1. reaction Co(Me-amd)* + H* → Co* + HMe-amd* on Al/Co-terminated CoAl(110), HMe-amd: N,N'-dimethylacetamidine, Me-amd: N,N'-dimethylacetamidinate: harmonic transition-state theory on rev-vdW-DF2 (remark: this method missed its lab check on barriers; the program warned about an electronic state) log10 k_fwd (s⁻¹ per site, unit coverages) at 200 °C -1.2, log10 k_fwd (s⁻¹ per site, unit coverages) at 300 °C 1.4, log10 k_fwd (s⁻¹ per site, unit coverages) at 400 °C 3.2, lg(k_rev/s⁻¹) at 300 °C, site-normalised, unit coverages 6.7
2. dried amorphous SiO2 with 1.4 × 10¹⁴ free OH/cm² and strained, exposed surface Si, reaction [C6H6N]* + Ru(tmm)(CO)3 → [C6H6N]Ru(tmm)(CO)2* + CO (Ru(tmm)(CO)3 = tricarbonyl(trimethylenemethane)ruthenium) at a full inhibitor layer of aniline (bound by aniline → C6H6N* + H*; 1.4 per nm²), less one molecule per cell,, lateral cell area: 1.45 nm²: ωB97M-V//r2SCAN+rVV10 (remark: not checked against measurements; an unconfirmed saddle; one patch of a glass that a learned potential made; the slab has a lower form) E_TS relative to the separated reactants 1.21 eV, activation barrier from the adsorbed state 1.92 eV
3. kotulskite (PdTe) (P63/mmc), r2SCAN structure: HSE06 hybrid DFT resistivity–mean free path product for transport along a, constant-λ approximation 13.9 ×10⁻¹⁶ Ω m², ρ₀λ product along c (constant mean free path approximation) 7.69 ×10⁻¹⁶ Ω m², ratio λ/⟨σ⟩ of mean free path to direction-averaged conductivity (constant λ) 11.0 ×10⁻¹⁶ Ω m²
4. third transition state in the aqueous cleavage of the Si-O bond of Si(OSiH3)2(CH3)-OSiH3 (a cluster model of a low-k organosilicate) by HF with H3PO4, 3 further explicit waters, etchant at 1 mol/L, its parts already together, associative path; at this point: Si-O breaks: ωB97M-V/SMD//B3LYP-D4 Wiberg bond index (WBI) for the Si-O bond to the departing group 0.20, q_IAO(central Si) 1.83 e, leaving-oxygen IAO charge -0.86 e
5. wurtzite AlN with 20.8% B on the cation sublattice, stress-free, Al38B10N48 SQS supercell, one configuration, monodomain: r2SCAN meta-GGA (remark: the same calculation in r2SCAN+rVV10 missed its lab check) piezo coefficient d33 2.8 pm/V, piezo coefficient d31 -1.1 pm/V, piezo coefficient d15 -0.7 pm/V, effective d33,f of a film clamped by its substrate, along c 2.12 pm/V
6. Cu at the bcc Mo Σ9 (221)[1-10] symmetric tilt GB, one impurity atom per 0.89 nm²: r2SCAN meta-GGA (remark: only its sign was checked against measurements) Rice-Wang change in work of separation per solute atom, solute at its most stable site on either fracture surface (negative if embrittling) -0.06 eV, Δ(2γ_int), solute at its most stable site on either fracture surface -0.01 J/m^2
7. bulk SnO2 (P42/mnm) in which P substitutes for 4.17 mol% of the Sn (dopant density 1.1×10²¹ cm⁻³), periodic charge-neutral doping, pristine r2SCAN lattice constants, SOC not included: r2SCAN meta-GGA (remark: not checked against measurements) ΔE_VBM (doped minus undoped, host cores aligned) 0.108 eV, band-unfolding weight of the VBM state 86 %, fraction of the valence band edge state on phosphorus 0.0 %, shift of the conduction band minimum on doping, referenced to the host atomic cores -0.224 eV, unfolded weight at the conduction band edge E_c 96 %, phosphorus character of the conduction band edge 2.7 %
8. P21/c monoclinic phase of HfO2 with Ce dopants occupying 6.25% of cation sites, Hf30Ce2O64 SQS supercell, one configuration, matched to the polar phase's (111) plane at 0% biaxial strain, own lowest-energy orientation: r2SCAN meta-GGA (remark: not checked against measurements; the monoclinic phase is strongly distorted) ε_r^S (static, mean) 29.5, strain-clamped static permittivity along the film normal, long axis at ~55° and twofold axis at ~55° to the normal, normal within its acute angle 23.3, tr(ε_∞)/3 4.67, smallest principal component of the clamped static dielectric tensor 16.7, intermediate principal static κ at fixed strain 25.0, largest principal static dielectric constant at fixed strain 46.8
9. w-ZnO(10-10) (wurtzite) following HF adsorption on the clean surface to θ = 6.0 nm⁻², lateral cell area of 1.34 nm²: r2SCAN+rVV10 (remark: a rebuilt layer, which a real surface needn't reach) Bader charge state (average net charge) of newly added H attached to 1 O 0.65 e, average H-O distance for added H with 1 bonded O neighbors 0.984 Å
10. CCCH2O + O → CCCHO + OH reaction with all species adsorbed on Cu(111): harmonic transition-state theory on rev-vdW-DF2 (remark: this method missed its lab check on barriers) log10 k_fwd (s⁻¹ per site, unit coverages) at 200 °C 5.9, log10 k_fwd (s⁻¹ per site, unit coverages) at 300 °C 7.1, log10 k_fwd (s⁻¹ per site, unit coverages) at 400 °C 7.9, lg(k_rev/s⁻¹) at 300 °C, site-normalised, unit coverages 2.3
11. NiAl intermetallic (Pm-3m), V_Ni–Br complex, Br with 8 Al and 6 Ni neighbors, including Ni vacancy formation, chemical potentials from gaseous Br2 for Br and the pure element for Ni: r2SCAN meta-GGA (remark: not checked against measurements) energy of solution ΔE_sol (ZPE not included) 5.03 eV, ZPE-corrected solution energy 5.05 eV
12. gas-phase reaction BH3 → BH2 + H: a collision-limit estimate on r2SCAN-D4//PBE0-D3(BJ) (remark: not checked against measurements) log10 of the upper limit to the high-pressure-limit rate constant (s⁻¹) at 200 °C -29.5, log10 of the upper limit to the high-pressure-limit rate constant (s⁻¹) at 300 °C -21.4, log10 of the upper limit to the high-pressure-limit rate constant (s⁻¹) at 400 °C -15.7
13. Ti segregant at the Ta-terminated Cu(111)/WC-type TaN(0001) coincidence interface, substituting on the most compressed Cu site, one solute atom per 0.66 nm², matched at 4:3 surface cells, rotated by 30°, TaN strained by -0.6% and -0.6%: r2SCAN meta-GGA (remark: not checked against measurements; an idealized interface, with no sites tried inside the TaN) energy of the segregated solute minus that of the solute on a substitutional site in bulk Cu -0.16 eV
14. Si0.5Ge0.5(100) with Si–OH and Ge–H on every dimer, alternating sides along the dimer row, O atom (in O2; bonded to O, and to Si of the surface; one of 2 alike) of reacted O2 (inserted into a surface Si-Si bond), adsorption density 0.82 nm⁻²: r2SCAN on r2SCAN+rVV10 geometries (remark: one random arrangement of the alloy; other products may be lower; less sure, as electrons probably drifted into a level that the hole pulls down) final-state Bader charge of O, including the core-hole charge -0.56 e, gain in QTAIM electron population of the adsorbate due to the core hole (exaggerates the charge transfer) 0.64
15. a Ga dangling bond (backed by two Sb and one O) with added H near the interface of Al2O3 on Ga-terminated GaSb(001), 0.0 Å into the GaSb from interface 1, the upper cation-terminated (001) face of GaSb against Al2O3: r2SCAN meta-GGA (remark: one site in one model; shallow levels aren't counted; a lower structure may be missing) stable charge state q for E_F anywhere in the GaSb band gap 0.00 e
16. C2H4 adsorbed on Si(110), with one H on each top Si atom, coverage 0.80 per nm², intact: r2SCAN+rVV10 (remark: at best metastable, as a reacted form is lower in r2SCAN+rVV10) total Bader charge summed over the adsorbate atoms, net of nuclear charge 0.00 e, ΔE_vac on adsorption -0.03 eV
17. CHCHC(O)CHCCHC/Ru(0001): RPBE//rev-vdW-DF2 (remark: the same calculation in rev-vdW-DF2 missed its lab check) formation energy (gas-phase references: CH4, H2O, H2) 9.26 eV
18. tetragonal PbTi0.750Zr0.250O3 with a 180° domain wall parallel to (100), single random configuration of 180 sites: PBEsol on r2SCAN+rVV10 geometries (remark: not checked against measurements) domain wall energy per unit area 154 mJ/m², mean domain-wall motion barrier (rigid planar wall, one step) 62 mJ/m²
19. bare C54-TiSi2(001), Cl atom (bonded to Si, and to Ti of the surface; one of 2 alike) of intact adsorbed SiCl4, coverage 0.64 per nm²: r2SCAN ΔSCF on r2SCAN+rVV10 geometries (remark: not checked against measurements; the thin slab distorts; the surface is metastable, as it has a lower form; at best metastable, as a reacted form is lower) Cl 2p3/2 binding energy shift relative to Cl bonded to Si in gas-phase SiCl4 (work function of the adsorbate-free surface added) -1.87 eV, Cl 2p3/2 initial-state shift vs. Si-bound Cl in SiCl4(g), adsorbate-free surface work function added 0.99 eV, core-hole screening part of the Cl 2p3/2 CLS relative to Cl bonded to Si in an isolated SiCl4 molecule, with the pre-adsorption surface work function added to the binding energy -2.86 eV
20. the gas-phase reaction RuCp(allyl)(CO) + H2 → RuCpH(CO) + propene: ωB97M(2)//PBE0-D3(BJ) (remark: not checked against measurements; oxidative addition wasn't searched) ΔH^‡ at 298 K for one step, referenced to isolated reactants 200.7 kJ/mol
21. P at the coincidence interface of Ir(111) with Ta-terminated WC-type TaN(0001), one solute atom per 1.02 nm², matched at 16:13 surface cells, rotated by 13.9°, TaN strained by 2.7% and 2.7%: RPBE (remark: the same calculation in r2SCAN missed its lab check; an idealized interface, with no sites tried inside the TaN; the conductor would break within itself first) effect of solute on work of separation, per solute atom, Rice-Wang (positive = cohesion-enhancing, negative = embrittling), TaN-side fracture surface carrying the solute -2.82 eV
22. hafnium zirconium oxide (HfZrO4) (Pc), oxygen–tungsten defect pair (O_i–W_Hf), alloy with ordered site occupancies, energetically preferred defect structure taken separately for each charge: HSE06 hybrid DFT (remark: not checked against measurements) transition level ε(0/2+) measured from the VBM 1.89 eV, rate of change with pressure of E_T − E_V for the (+2/0) level 8 meV/GPa, rate of change with pressure of E_C − E_T for the (+2/0) level 3 meV/GPa
23. Si–Si bond rupture in aqueous medium with HCl as the etching species (silicon represented by the cluster Si(SiH3)F2–SiH3), explicit solvation by 3 extra waters, 1 molar etchant in preassociated form, associative channel: ωB97M-V/SMD//B3LYP-D4 (remark: this method missed its lab check) gas-phase electronic component of the free-energy barrier at 25 °C 96.4 kJ/mol, ΔΔG‡_solv (continuum model, 25 °C) -21.4 kJ/mol, zero-point energy contribution to the Gibbs free energy of activation at 25 °C -9.7 kJ/mol, thermal correction to ΔH‡ at 25 °C (ZPE not included) 4.5 kJ/mol, entropy term (-TΔS) of the free energy barrier at 25 °C 42.9 kJ/mol
24. gaseous BH2(NMe2)⁺, doublet, cation of: (dimethylamino)borane: ωB97X-D3(BJ) Hirshfeld charge of the boron atom 0.32 e, q_Hirshfeld of each terminal H on the central B 0.00 e, Hirshfeld group charge q(NMe₂) 0.67 e, Hirshfeld spin population on the B atom 0.07, Hirshfeld spin density on each terminal H of the central B atom 0.03, Hirshfeld α − β electron population of the N(CH₃)₂ fragment 0.87